Relaxed structures from a DFT study of the aqueous cleavage of the Si-C bond of SiF3-C≡CH (a cluster model of a low-k film, as made or after a plasma) by acid hydrolysis with H3O⁺; 3 further explicit waters

They can include metastable forms and fragments. Learned potentials proposed many of the starting structures.

The reactants' complex (2 C, 3 F, 10 H, 4 O and 1 Si atoms, charge +1, singlet), relaxed in B3LYP-D4 in a continuum of water:
20
pbc="F F F"
C -0.807 0.216 1.922
C -0.425 -0.869 1.528
Si 0.161 -2.469 1.003
F 1.29 -2.44 -0.109
F -0.988 -3.467 0.555
F 0.853 -3.186 2.249
O 2.341 0.698 0.175
O -0.947 -1.313 -1.397
O -1.287 2.717 -0.591
O 0.353 0.924 -1.445
H -1.147 1.18 2.27
H 2.029 0.683 1.095
H 2.954 1.449 0.127
H 1.139 0.842 -0.793
H -0.809 -1.869 -2.182
H -1.908 -1.179 -1.346
H -1.071 3.612 -0.9
H -1.295 2.779 0.378
H -0.278 1.648 -1.093
H -0.158 0.043 -1.447

The products' complex (2 C, 3 F, 10 H, 4 O and 1 Si atoms, charge +1, singlet), relaxed in B3LYP-D4 in a continuum of water:
20
pbc="F F F"
C -0.535 -1.439 1.432
C -1.746 -1.469 1.415
Si -0.864 2.095 1.155
F -0.764 3.681 1.171
F -2.405 1.735 1.065
F -0.339 1.636 2.579
O 2.448 0.104 0.081
O 0.004 1.502 -0.039
O -0.807 -0.319 -1.761
O 1.475 -1.544 -1.494
H 0.541 -1.404 1.445
H 1.721 0.761 0.139
H -2.824 -1.497 1.404
H 1.952 -0.866 -0.812
H -0.354 0.84 -0.705
H 3.211 0.579 -0.287
H 0.55 -1.16 -1.662
H -1.573 -0.818 -1.428
H -1.052 -0.011 -2.651
H 1.362 -2.405 -1.05

An intermediate (2 C, 3 F, 10 H, 4 O and 1 Si atoms, charge +1, singlet), relaxed in B3LYP-D4 in a continuum of water:
20
pbc="F F F"
C -1.32 -0.461 2.963
C -0.765 0.409 2.315
Si 0.082 1.701 1.324
F -1.04 2.887 1.743
F 1.281 0.528 0.817
F 1.29 2.55 2.016
O 0.463 0.692 -2.358
O -0.192 -1.825 -2.001
O -0.246 1.924 -0.314
O 0.793 -1.914 0.36
H -1.816 -1.225 3.541
H 0.189 1.205 -1.474
H 1.431 0.745 -2.462
H 0.215 -0.286 -2.264
H 0.363 -1.949 -0.574
H 0.212 -2.45 -2.628
H -0.924 2.586 -0.522
H -1.153 -1.973 -2.056
H 1.011 -0.945 0.558
H 0.127 -2.198 1.017

An intermediate (2 C, 3 F, 10 H, 4 O and 1 Si atoms, charge +1, singlet), relaxed in B3LYP-D4 in a continuum of water:
20
pbc="F F F"
C -0.768 -1.978 -1.086
C -0.843 -0.78 -0.875
Si -0.988 1.055 -0.546
F -0.852 2.708 -0.428
F -2.619 1.127 -0.865
F -1.214 0.88 1.135
O -0.592 1.356 -2.424
O 1.985 -1.039 0.999
O 0.907 1.075 -0.291
O 0.042 -0.815 2.608
H -0.705 -3.038 -1.273
H 0.867 -0.997 2.003
H 1.996 -1.854 0.469
H -0.859 0.664 -3.056
H 1.279 1.886 0.095
H 2.876 -0.945 1.377
H 1.355 0.294 0.138
H -0.873 2.213 -2.793
H -0.46 -1.645 2.715
H -0.533 -0.166 2.099
